Simulation summary

Compound	Space group	Case	Method	Remark	Result
Mn substituting for one Mo atom 2.3 Å beneath the stepped Mo(321) surface	-	-	RPBE on rescaled rev-vdW-DF2 geometries	the same calculation in rev-vdW-DF2 missed its lab check on pure metals; reference state: its moment differs between functionals, so its structure may too	segregation energy relative to the equivalent site 4.0 Å below the surface (negative if this site is favored) -0.01 eV
the aqueous cleavage of the Si-N bond of Si(NH2)3-N(SiH3)2 (a cluster model of silicon nitride) by acetic acid	-	3 further explicit waters, etchant at 1 mol/L, associative path	LC-ωPBE-D3(BJ)/SMD//B3LYP-D4	this method missed its lab check	relative free energy ΔG of the adduct INT3 at 25 °C with the separated reactants as reference -22.6 kJ/mol; G_rel of the 4th TS (Si–N bond-breaking step, 25 °C, separated reactants as reference) 61.9 kJ/mol; free energy of the product complex with respect to the isolated reactants at 25 °C -42.3 kJ/mol
slab model of the orthorhombic Pca21 ZrO₂ (101) surface (free-standing, 8 cation layers)	-	c as the polar axis, uptake of 5 H₂O per surface in a 37 Å² cell	one-shot HSE06 on r2SCAN+rVV10 orbitals and geometries	this method missed its lab check; it may have no barrier to the lower form; some molecules are loosely bound and turn easily; sensitive to the arrangement of H; only metastable; the k-mesh can miss a band edge	IP (bulk VBM, P⁺ surface) 5.35 eV; ionization energy from the bulk VBM at the negative polar surface 8.93 eV
anion dissociation (MoCl₂(CO)₃⁻ → MoCl(CO)₃⁻ + Cl, gas phase)	-	-	ωB97M-V//ωB97X-D3(BJ)	not checked against measurements	ΔE of dissociation at 0 K 3.01 eV
a-In–Ga–Zn–O with cation ratio In:Ga:Zn = 1:2:1	-	Ga atom (neighbours O at 1.80, 1.86 and 1.88 Å; H at 1.61 Å; nearest metal In at 3.02 Å; 1.61 Å from the defect) at an O vacancy holding one H (charge 0; as H on metal; the missing O was bonded to 1 In and 2 Ga; nearest metals Ga at 1.9 Å, In at 2.6 Å, Ga at 2.7 Å, In at 3.0 Å and In at 3.6 Å)	r²SCAN	not checked against measurements; a learned potential made the glass; this method's Ga and In couplings were 30 to 70% too small in two measured radicals; the isotropic part lacks core polarization; this form is never the stable one in HSE06	⁶⁹Ga isotropic hyperfine coupling constant 239 MHz; principal ⁶⁹Ga hyperfine coupling constant of smallest magnitude 229 MHz; intermediate-magnitude principal value of the ⁶⁹Ga hyperfine tensor 230 MHz; principal ⁶⁹Ga hyperfine coupling constant of largest magnitude 259 MHz
F on O's site in amorphous In-Ga-Zn oxide (In:Ga:Zn = 1:3:2)	-	at an O site originally bonded to Ga at 1.82 Å, Ga at 1.88 Å, Zn at 1.94 Å	HISS	a learned potential made the glass; not checked against measurements; one site in one model; the ion has left its site, so it's more like an interstitial near a neutral vacancy	(+/-) charge transition level below the CBM -0.06 eV
free-standing Hf₀.₅Zr₀.₅O₂ slab (parent phase: monoclinic P21/c, orientation: (111), cation layers: 5)	-	Hf and Zr on alternate atomic planes, top and bottom surfaces each with 2 O exchanged for 2 NH per 49 Å² cell	one-shot HSE06 on r2SCAN+rVV10 orbitals and geometries	not checked against measurements; sensitive to the arrangement of H; the k-mesh can miss a band edge	IP (average of both sides) 6.72 eV; average electron affinity (EA) of the top and bottom surfaces 1.49 eV; calculated energy band gap (counting any surface states) 5.24 eV
gas-phase dissociation Zr(CH2SiMe3)Cl3⁺ (rearranged) → ZrCl3 + CH2SiMe3⁺ (rearranged)	-	-	ωB97M-V//ωB97X-D3(BJ)	not checked against measurements	ΔE of dissociation at 0 K 0.60 eV
bare Co(0001) slab	-	surface Co atom (bonded to H and 9 Co; level with the adsorbate-free surface's top heavy atom; one of 4 alike) beside reacted CoCp2 (split into C10H8Co (on Co) and 2 × H (on Co)), coverage = 1.19/nm2	PBEsol ΔSCF on r2SCAN+rVV10 geometries	its lab check passed, but had no case like this; its calibration, in a metal, may not carry over; other products may be lower; about the mean of a spin-split line	Co 2p3/2 binding energy (referenced to the Fermi level, calibrated to one measured line) 778.20 eV
(Mg, Ta) co-doped monoclinic ZrO₂ (P21/c) with 3.12% Mg and 6.25% Ta on the cation sites	-	no applied stress, one SQS realization with cell contents Zr₂₉Ta₂MgO₆₄	PBEsol	not checked against measurements	average high-frequency dielectric constant ε_∞ 5.31
gas-phase ligand exchange Ti(N(CH3)2)4 + Al(CH3)3 → Ti(N(CH3)2)3(CH3) + Al(N(CH3)2)(CH3)2	-	-	PW6B95-D3(BJ)//ωB97X-D3(BJ)	not checked against measurements	heat of reaction ΔH at 298 K 3.7 kJ/mol
Ru(hfac)(CO)2 adsorbed on Ru(0001)	-	hfac: hexafluoroacetylacetonate	rev-vdW-DF2	-	longest C-C bond length in the adsorbate 1.53 Å; maximum C–F bond distance in the adsorbate 1.37 Å
Nb	Im-3m, no. 229	off-center substitutional Cl at the Nb site	r²SCAN	-	defect relaxation volume (216-site supercell) 1.4 Å3; d_min(defect–Nb) 2.53 Å; Cl defect-atom offset from the site center, Δr 0.84 Å; QTAIM charge of the Cl defect atom -0.96 e
adsorbate-free Pt(111)	-	one impact of a neutral 14.3 eV Xe atom, angle to normal: 45°, impact parameters: 0.94 Å and 1.90 Å (two top-layer Pt atoms), slab temperature: 0 K	r2SCAN molecular dynamics	one trajectory, not a mean	E_kin of the remaining atoms at the final time step (338 fs) 2.45 eV; net potential energy gained by the end of the 338 fs simulation 1.64 eV; energy dissipated by the damping representing the surrounding solid by the end of the 338 fs run 2.65 eV
fcc Rh Σ5(001) twist GB with Co solute	-	substitutional (Rh replaced), solute loading 1.38 atoms per nm²	r2SCAN + Landauer transport	this method missed its lab check on pure metals' clean boundaries; what a magnetic solute adds depends strongly on the functional; may not be converged	spin-resolved specific resistance (spin up) 0.887 fΩ m²; spin-down areal resistance 0.843 fΩ m²
a free-standing (100) film of 8 cation layers cut from rock salt (Fm-3m) MgO	-	2×2 cell, with 2 × (O replaced by NH) on each face per 35 Å² cell	r2SCAN+rVV10	not checked against measurements	⟨d_bond⟩ in cation layer 1 from the surface (both faces averaged) 2.099 Å; ⟨d_bond⟩ in cation layer 2 from the surface (both faces averaged) 2.101 Å; ⟨d_bond⟩ in cation layer 3 from the surface (both faces averaged) 2.093 Å; ⟨d_bond⟩ in cation layer 4 from the surface (both faces averaged) 2.093 Å
tetragonal BaTiO₃(001) thin film (space group P4mm) with platinum (001) top and bottom electrodes shorted together	-	film of 16 cation planes, TiO₂ (bottom) and BaO (top) terminations, fcc Pt electrodes coherently strained to the film, sharp interfaces, monodomain, spontaneously switched from P down to P up	RPBE on r2SCAN+rVV10 geometries	not checked against measurements	out-of-plane electric field in the film (negative when opposite to the polarization) 1.9 MV/cm
Si-terminated hexagonal MoSi₂(10-11) with adsorbed Mo(OH)	-	-	rev-vdW-DF2	this method missed its lab check	ΔE_f (vs. Mo(s), H₂O(g), H₂(g)) -0.44 eV
anatase-type TiO₂	-	(001) film strained 50% of the way to the lattice of CaRuO3, space group I41/amd, the ideal anatase cell's axes a ≤ b	PBEsol	the same calculation in PBEsol on the r2SCAN+rVV10 structure missed its lab check	ε_∞ along a 6.87; ε_∞ (E ∥ b) 6.87; cc component of the high-frequency dielectric tensor ε_∞ 6.32
amorphous indium-zinc oxide (5:1 In:Zn)	-	nearest metal to an H on metal at an O vacancy holding one H (charge +1)	LAK ΔSCF on r2SCAN geometries	not checked against measurements; a learned potential made the glass; without the cell's charged background, about 0.2 eV higher per unit of positive charge	In 3d ⟨ΔE_b⟩ over 4 In sites (zero at the mean In binding energy of the film without defects) 0.23 eV; In 3d binding energy minus its mean value in the defect-free film (minimum over 4 In sites) -0.28 eV; ΔBE(In 3d) relative to the In mean in the defect-free film (max of 4 In sites) 0.43 eV
tricarbonyl(1,3-cyclohexadiene)ruthenium adsorbed on bare Cu(111)	-	non-dissociative adsorption, θ = 1.14 nm⁻²	rev-vdW-DF2	at best metastable, as a reacted form is lower in r2SCAN+rVV10	shortest C_ads–Cu_surf bond distance 1.98 Å
bare non-crystalline InGaZnO₄	-	surface Ga atom (bonded to 3 O, and to O of the adsorbate; 2.0 Å below the adsorbate-free surface's top heavy atom) beside reacted MoO2Cl2 (split into ClMoO2 (on Ga and O) and Cl (on Zn)), coverage = 0.86/nm2	HSE06 ΔSCF on r2SCAN+rVV10 geometries	its lab check passed, but had no case like this; one small patch, and a learned potential made the glass; other products may be lower	ΔBE(Ga 2p3/2) vs. the substrate peak 0.65 eV
o-HfO₂	Pca2₁, no. 29	Vac_Hf, M_tot = 0 μ_B at q = -2, M_tot = 1 μ_B at q = -3, metastable state at q = -2	HSE06 + one-dimensional multiphonon theory	a lower electronic state was found; one charge is never the lowest (negative U); the carrier changes its orbital on the way; one vibration describes it poorly; other routes probably dominate; such values missed their lab check badly, and real capture can be far faster	σ_p (direct multiphonon, 300 K, q = -3) 4.5e-17 cm²; σ_p (direct multiphonon, 150 K, q = -3) 4.5e-18 cm²; σ_p (direct multiphonon, 450 K, q = -3) 1.2e-16 cm²; direct multiphonon hole capture coefficient at 300 K for the defect in charge state -3 2.8e-10 cm³/s; thermal activation energy of σ_p near 300 K, hole capture by the defect in charge state -3 0.07 eV
AlN	-	Ge_Al, total magnetic moment 0 μB for q = +1 and 1 μB for q = 0	r2SCAN + one-dimensional multiphonon theory with HSE06 coupling	one charge is never the lowest (negative U); from an extrapolated curve; other routes probably dominate; near or past the s-wave limit, so it only shows fast capture; such values missed their lab check badly, and real capture can be far faster	direct multiphonon electron capture cross-section at 300 K, charge state +1 1.2e-14 cm²